Computed values

Within r2SCAN meta-GGA, AsCd2Li3Si (101) in P-4m2 is found to have a surface formation energy of 0.5 J m⁻².

Within r2SCAN meta-GGA, Be3F3O3Y (01-12) in R3 is found to have a surface formation energy of 0.8 J m⁻².

C2GaHf4In (10-11) in P-6m2 was studied in DFT (PBEsol), where its surface formation energy equals 2.2 J m⁻².

The (211) surface of CdAs2 in I4122 was studied in r2SCAN meta-GGA (remark: may be polar), where its surface formation energy equals 0.6 J m⁻².

Cs2IrNaPt3Te6 (0001) in R-3m was studied in r2SCAN+rVV10, where its surface formation energy equals 0.3 J m⁻².

Within r2SCAN meta-GGA, β-Al2Ca3N4 (100) (remark: may be polar) is found to have a surface formation energy of 1.7 J m⁻².

Within r2SCAN+rVV10, AlAs2GaSi2 (0001) in P3m1 (remark: may be polar) is found to have a surface formation energy of 1.4 J m⁻².

The (10-10) surface of Sc3ON in R-3 was studied in r2SCAN meta-GGA, where its surface formation energy equals 1.4 J m⁻².

The (130) surface of PtTe4 in P4/m was studied in r2SCAN+rVV10 (remark: perhaps lowered by a distortion), where its surface formation energy equals 0.3 J m⁻².

Mg4N12TeV6 (110) in I-43m was studied in r2SCAN meta-GGA, where its surface formation energy equals 1.5 J m⁻².

Within r2SCAN meta-GGA, cubic Th3P4-type N4Ti3 (332) (remark: may be polar) is found to have a surface formation energy of 1.7 J m⁻².

Within r2SCAN meta-GGA, BBe2LiO4 (103) in I-42m is found to have a surface formation energy of 1.5 J m⁻².

Within r2SCAN meta-GGA, Bi2MnO6Ti (010) in P21 (remark: may be polar) is found to have a surface formation energy of 0.7 J m⁻².

H4LiPd3 (021) in Pbam was studied in r2SCAN meta-GGA, where its surface formation energy equals 0.8 J m⁻².

Within r2SCAN+rVV10, F12In5 (210) in Im-3 is found to have a surface formation energy of 0.3 J m⁻².

Within r2SCAN meta-GGA, the (100) surface of Rb2K4O in P21/m (remark: perhaps lowered by a distortion) is found to have a surface formation energy of 0.1 J m⁻².